1. Si(100)-2×1 fully covered by H–Si–Si–NH2 dimers with the same orientation along the row, MoCl5 adsorbed on a full inhibitor layer of butanethiol (bound by BuSH + NH2* → C4H9S* + NH3; 3.4 per nm²), 1.18 nm² cell: transition-state theory on r2SCAN+rVV10 (remark: not checked against measurements; with estimated vibrations) Arrhenius activation energy of molecular desorption (400 °C) 0.52 eV, log10 of the prefactor of molecular desorption in s⁻¹ (400 °C) 16.5, log10 of the rate constant of molecular desorption in s⁻¹ (250 °C) 11.5, log10 of the rate constant of molecular desorption in s⁻¹ (400 °C) 12.7
2. hydroxylated monoclinic HfO2(-111) slab with a terminal OH density of 2.3 nm⁻² and a bridging OH density of 2.3 nm⁻², reaction O-H* + MoO2Cl2 → O-MoO2Cl* + HCl at a full inhibitor layer of (dimethylamino)trimethylsilane (bound by SiMe3(NMe2) + H* → SiC3H9* + C2H7N; 3.1 per nm²), 1.31 nm² cell, gas at 10 Pa: transition-state theory on rev-vdW-DF2//r2SCAN+rVV10 (remark: not checked against measurements; from a constrained structure, not a true saddle; the products lie above the transition state; with estimated vibrations) log10 of the rate constant of the reaction from the adsorbed state in s⁻¹ (400 °C) 1.3